Simulation summary

Crystal; Symmetry; System; Method; Remark; Bulk modulus [GPa]
Cu3VSe3Te; R3m; -; GGA-PBEsol; -; 40
ZrCu2Cl6; R-3; -; LDA; -; 32
RuZn2Ga; P63/mmc; -; PET-OMat-S (machine-learned potential); -; 109
CdKP; P63/mmc; -; PET-OMAD-S (machine-learned potential); -; 31
Pt5PdCo2; I4/mmm; -; EAM (force field); -; 279
LaBa2S3; P-3m1; -; GGA-PBEsol; -; 59
ordered Hf0.25Zr0.75Al; Cm; -; PET-OMAD-S (machine-learned potential); -; 104
W6Ta; R-3m; -; MACE-MPA-0 (machine-learned potential); -; 356
PtMn2Fe; P4/mmm; -; PET-OMat-S (machine-learned potential); -; 106
Sn6SiO8; F-43m; -; GGA-PBEsol; -; 42
Bi2O2Se; I4/mmm; under an applied pressure of 2.5 GPa; GGA-PBEsol; -; 100
PtO; P42/mmc; -; r²SCAN; -; 213
SnKBrI2; P21/m; -; r2SCAN+rVV10; -; 16
ZnIn2Cl4; C2/m; -; optPBE-vdW; -; 14
ZrTiPd; Cmcm; -; GGA-PBEsol; -; 142
Pd7V; I4/mmm; -; PET-OMAD-S (machine-learned potential); -; 195
Sc2S3; R-3c; -; GGA-PBEsol; -; 87
Zn2CdBeS4; I-42m; -; GGA-PBEsol; -; 78
Zr2TaCN2; I4mm; -; PET-OMAD-S (machine-learned potential); -; 255
In3Al4P6As; R3m; -; PET-OMat-S (machine-learned potential); -; 69
WMoRh2; P4/mmm; -; HSE; -; 318
BiIrTi; F-43m; -; PET-OMAD-S (machine-learned potential); -; 125
ZnHg2SeTe2; I-4m2; -; GGA-PBEsol; -; 47
LuSbO3; R3m; -; MACE-MPA-0 (machine-learned potential); -; 85
Ca4AsSbO; I4mm; -; PBEsol+D3; -; 56
RuNbSi; P-6m2; -; rev-vdW-DF2; -; 226
CdAs2PbO6; R3; -; SevenNet-l3i5 (machine-learned potential); -; 25
Rh5Cr; Cmmm; -; r²SCAN; -; 241
VPd3Au2; Cmmm; -; SevenNet-l3i5 (machine-learned potential); not the ground state; 142
MgLiBO3; P-1; -; MACE-MPA-0+D3(BJ) (machine-learned potential); -; 96
HfSi2S6; P-31m; -; rev-vdW-DF2; -; 41
Mn3TaS8; R-3m; -; rVV10; -; 41